* bare ruthenium(0001), full inhibitor layer of benzenethiol (bound by PhSH → C6H5S* + ½ H2), grafting density 1.9 molecules/nm², 1.57 nm² simulation cell: r2SCAN+rVV10 work function 3.79 eV
* bare TiN(100), inhibitor layer of CF3C2H4SH (bound by CF3C2H4SH → C3H4SF3* + ½ H2), 1.78 nm² cell, 0.6 molecules per nm²: r2SCAN+rVV10 work function 2.95 eV
* bare cubic TaN(100), distorted, inhibitor layer of trimethoxy(propyl)silane (bound by Si(nPr)(OMe)3 → SiC6H15O3* + ½ H2), 1.54 nm² cell, 0.6 molecules per nm²: r2SCAN+rVV10 (remark: its electronic state is in doubt) work function 2.75 eV